DFT results

formula	symmetry	case	method	remark	result
AgGaSTe	P3m1	-	r2SCAN+rVV10	doubtful: it includes the strain energy of another functional's geometry	energy of formation 0.01 eV/atom
RbCeS2	R-3m	+6.75% shear strain between [11-20] and [0001]	GGA-PBEsol	-	largest spin moment on one atom 0.913 μB; energy relative to the unstrained cell 10.00 meV/atom; shear stress 1.662 GPa
C13H10N4O5	C2	-	r2SCAN+D3(BJ)	doubtful	mean electron mass 3.89 m_e
Ti2IrSi2	P4/mbm	-	HSE12+SOC	-	volume 14.3 Å³/atom
SnPt₂SSe₅	Cm, No. 8	-	MGGAC	-	computed band gap 0.92 eV
GaAl₅P₅As	P3m1, No. 156	biaxially strained by -3.6% in the (0001) plane, cell otherwise fixed	HSE	-	mean electron mass 0.31 m_e
OsS₂Br₁₂	C2/m, No. 12	P = 0.5 GPa	rVV10	-	largest spin moment on one atom 1.206 μB
TlInBiH	P3m1, No. 156	-	HSE	-	computed smallest direct gap 1.088 eV